Task: estimate the r²SCAN+U result for monoclinic AsCa$_2$CrO$_6$ in P2$_1$/m.
Answer: ⟨q$_{Bader}$⟩(Ca) 1.60 e, ⟨q$_{Bader}$⟩(Cr) 1.89 e, ⟨q$_{Bader}$⟩(As) 2.85 e and ⟨q$_{Bader}$⟩(O) -1.32 e

Task: estimate the DFT-r2SCAN result for monoclinic Li$_2$Se$_4$SnU in P2/m.
Answer: ⟨q$_{Bader}$⟩(Li) 0.91 e, ⟨q$_{Bader}$⟩(U) 1.95 e, ⟨q$_{Bader}$⟩(Sn) 0.97 e and ⟨q$_{Bader}$⟩(Se) -1.19 e

Q: What does DFT-r2SCAN give for monoclinic CoHfS$_3$Tl in P2$_1$/m?
A: The ⟨q$_{Bader}$⟩(Tl) is 0.68 e, the ⟨q$_{Bader}$⟩(Co) is 0.56 e, the ⟨q$_{Bader}$⟩(Hf) is 2.15 e and the ⟨q$_{Bader}$⟩(S) is -1.13 e.

Q: What does DFT-r2SCAN give for monoclinic MgPdSn$_3$ in C2/m?
A: The ⟨q$_{Bader}$⟩(Mg) is 1.52 e, the ⟨q$_{Bader}$⟩(Pd) is -1.35 e and the ⟨q$_{Bader}$⟩(Sn) is -0.05 e.

Q: What does DFT-r2SCAN give for Co5Si in P4/mmm?
A: The ⟨q$_{Bader}$⟩(Co) is -0.12 e and the ⟨q$_{Bader}$⟩(Si) is 0.59 e.

Q: What does r²SCAN+rVV10 give for rhombohedral NaPmSe$_2$ in R$\bar{3}$m?
A: The ⟨q$_{Bader}$⟩(Na) is 0.86 e, the ⟨q$_{Bader}$⟩(Pm) is 1.87 e and the ⟨q$_{Bader}$⟩(Se) is -1.37 e.

Q: What does DFT-r2SCAN give for rhombohedral Ag$_2$CaMg$_2$Sn$_2$ in R$\bar{3}$m?
A: The ⟨q$_{Bader}$⟩(Ca) is 1.41 e, the ⟨q$_{Bader}$⟩(Mg) is 1.53 e, the ⟨q$_{Bader}$⟩(Ag) is -0.93 e and the ⟨q$_{Bader}$⟩(Sn) is -1.30 e.

Q: What does DFT-r2SCAN give for Ca2GaScSe5 in Cmc2_1?
A: The ⟨q$_{Bader}$⟩(Ca) is 1.54 e, the ⟨q$_{Bader}$⟩(Sc) is 1.81 e, the ⟨q$_{Bader}$⟩(Ga) is 1.05 e and the ⟨q$_{Bader}$⟩(Se) is -1.19 e.

Task: estimate the DFT-r2SCAN result for orthorhombic B$_5$Ir$_3$W$_2$ in Imm2.
Answer: ⟨q$_{Bader}$⟩(W) 1.25 e, ⟨q$_{Bader}$⟩(Ir) -0.52 e and ⟨q$_{Bader}$⟩(B) -0.19 e

Q: What does DFT-r2SCAN give for orthorhombic IrN$_2$Ti$_4$ in Cmcm?
A: The ⟨q$_{Bader}$⟩(Ti) is 1.50 e, the ⟨q$_{Bader}$⟩(Ir) is -2.26 e and the ⟨q$_{Bader}$⟩(N) is -1.87 e.

Q: What does DFT-r2SCAN give for hexagonal Au$_2$Hf$_3$PtZn$_3$ in P$\bar{6}$2m?
A: The ⟨q$_{Bader}$⟩(Hf) is 1.80 e, the ⟨q$_{Bader}$⟩(Pt) is -1.65 e, the ⟨q$_{Bader}$⟩(Au) is -1.97 e and the ⟨q$_{Bader}$⟩(Zn) is 0.06 e.

Q: What does DFT-r2SCAN give for tetragonal Co$_2$Ga$_2$La$_3$N$_3$ in I4/mmm?
A: The ⟨q$_{Bader}$⟩(La) is 1.76 e, the ⟨q$_{Bader}$⟩(Co) is -0.24 e, the ⟨q$_{Bader}$⟩(Ga) is 0.10 e and the ⟨q$_{Bader}$⟩(N) is -1.67 e.

Q: What does r²SCAN+U give for monoclinic Bi$_2$CuO$_6$Pt in P2$_1$/c?
A: The ⟨q$_{Bader}$⟩(Bi) is 1.94 e, the ⟨q$_{Bader}$⟩(Cu) is 1.18 e, the ⟨q$_{Bader}$⟩(Pt) is 1.58 e and the ⟨q$_{Bader}$⟩(O) is -1.11 e.

Q: What does DFT-r2SCAN give for monoclinic AgCa$_2$O$_6$W in P2$_1$/c?
A: The ⟨q$_{Bader}$⟩(Ag) is 1.01 e, the ⟨q$_{Bader}$⟩(Ca) is 1.62 e, the ⟨q$_{Bader}$⟩(W) is 3.10 e and the ⟨q$_{Bader}$⟩(O) is -1.22 e.

Q: What does DFT-r2SCAN give for BaSr3Ni in Pm-3m?
A: The ⟨q$_{Bader}$⟩(Ba) is 0.36 e, the ⟨q$_{Bader}$⟩(Sr) is 0.86 e and the ⟨q$_{Bader}$⟩(Ni) is -2.83 e.

Task: estimate the DFT-r2SCAN result for tetragonal InPd$_4$SnZn$_2$ in P4/mmm.
Answer: ⟨q$_{Bader}$⟩(Pd) -0.57 e, ⟨q$_{Bader}$⟩(Zn) 0.47 e, ⟨q$_{Bader}$⟩(In) 0.67 e and ⟨q$_{Bader}$⟩(Sn) 0.66 e

Task: estimate the r²SCAN+rVV10 result for monoclinic As$_2$La$_4$SeTe in P2/m.
Answer: ⟨q$_{Bader}$⟩(La) 1.60 e, ⟨q$_{Bader}$⟩(As) -1.80 e, ⟨q$_{Bader}$⟩(Te) -1.37 e and ⟨q$_{Bader}$⟩(Se) -1.44 e

Task: estimate the DFT-r2SCAN result for AgGaS2 in Pmn21.
Answer: ⟨q$_{Bader}$⟩(Ag) 0.44 e, ⟨q$_{Bader}$⟩(Ga) 1.29 e and ⟨q$_{Bader}$⟩(S) -0.86 e

Task: estimate the r²SCAN+U result for trigonal Ba$_3$NpO$_9$Ti$_2$ in P$\bar{3}$m1.
Answer: ⟨q$_{Bader}$⟩(Ba) 1.58 e, ⟨q$_{Bader}$⟩(Np) 2.45 e, ⟨q$_{Bader}$⟩(Ti) 2.37 e and ⟨q$_{Bader}$⟩(O) -1.32 e

Q: What does r²SCAN+rVV10 give for La4RuTe3 in P2/c?
A: The ⟨q$_{Bader}$⟩(La) is 1.47 e, the ⟨q$_{Bader}$⟩(Ru) is -1.98 e and the ⟨q$_{Bader}$⟩(Te) is -1.30 e.

Q: What does r²SCAN+rVV10 give for C7H4CdN4O3 in P21/c?
A: The ⟨q$_{Bader}$⟩(Cd) is 1.35 e, the ⟨q$_{Bader}$⟩(C) is 1.02 e, the ⟨q$_{Bader}$⟩(O) is -1.26 e, the ⟨q$_{Bader}$⟩(N) is -1.31 e and the ⟨q$_{Bader}$⟩(H) is 0.12 e.

Task: estimate the DFT-r2SCAN result for monoclinic As$_4$Hf$_2$Ni$_4$Zr in Pm.
Answer: ⟨q$_{Bader}$⟩(Hf) 1.63 e, ⟨q$_{Bader}$⟩(Zr) 1.64 e, ⟨q$_{Bader}$⟩(Ni) -0.22 e and ⟨q$_{Bader}$⟩(As) -1.01 e

Q: What does DFT-r2SCAN give for monoclinic Hf$_2$PPt in P2$_1$/m?
A: The ⟨q$_{Bader}$⟩(Hf) is 1.74 e, the ⟨q$_{Bader}$⟩(Pt) is -2.00 e and the ⟨q$_{Bader}$⟩(P) is -1.47 e.

Q: What does DFT-r2SCAN give for ZrTi12Sn3 in Pmmm?
A: The ⟨q$_{Bader}$⟩(Zr) is -0.29 e, the ⟨q$_{Bader}$⟩(Ti) is 0.48 e and the ⟨q$_{Bader}$⟩(Sn) is -1.81 e.

Task: estimate the DFT-r2SCAN result for Zr8C4N3 in C2/m.
Answer: ⟨q$_{Bader}$⟩(Zr) 1.80 e, ⟨q$_{Bader}$⟩(C) -2.15 e and ⟨q$_{Bader}$⟩(N) -1.93 e

Q: What does DFT-r2SCAN give for monoclinic Ge$_4$InNi$_2$Tm$_4$ in C2/m?
A: The ⟨q$_{Bader}$⟩(Tm) is 1.53 e, the ⟨q$_{Bader}$⟩(Ni) is -0.57 e, the ⟨q$_{Bader}$⟩(In) is -0.49 e and the ⟨q$_{Bader}$⟩(Ge) is -1.12 e.

Task: estimate the DFT-r2SCAN result for orthorhombic Co$_2$NiSi$_2$ in Pmma.
Answer: ⟨q$_{Bader}$⟩(Co) -0.42 e, ⟨q$_{Bader}$⟩(Ni) -0.14 e and ⟨q$_{Bader}$⟩(Si) 0.50 e

Task: estimate the DFT-r2SCAN result for ScMg5Ag6 in Immm.
Answer: ⟨q$_{Bader}$⟩(Sc) 1.55 e, ⟨q$_{Bader}$⟩(Mg) 1.55 e and ⟨q$_{Bader}$⟩(Ag) -1.55 e

Task: estimate the DFT-r2SCAN result for Sc6CoCu5 in Immm.
Answer: ⟨q$_{Bader}$⟩(Sc) 1.48 e, ⟨q$_{Bader}$⟩(Co) -1.58 e and ⟨q$_{Bader}$⟩(Cu) -1.46 e

Q: What does r²SCAN+rVV10 give for CePa3Se8 in R-3m?
A: The ⟨q$_{Bader}$⟩(Ce) is 1.84 e, the ⟨q$_{Bader}$⟩(Pa) is 2.14 e and the ⟨q$_{Bader}$⟩(Se) is -1.03 e.

Task: estimate the DFT-r2SCAN result for rhombohedral InMgNaO$_{12}$S$_3$ in R3c.
Answer: ⟨q$_{Bader}$⟩(Na) 0.92 e, ⟨q$_{Bader}$⟩(Mg) 1.81 e, ⟨q$_{Bader}$⟩(In) 2.18 e, ⟨q$_{Bader}$⟩(S) 4.15 e and ⟨q$_{Bader}$⟩(O) -1.45 e

Q: What does DFT-r2SCAN give for BaPd6In4 in P-6m2?
A: The ⟨q$_{Bader}$⟩(Ba) is 1.26 e, the ⟨q$_{Bader}$⟩(Pd) is -0.51 e and the ⟨q$_{Bader}$⟩(In) is 0.45 e.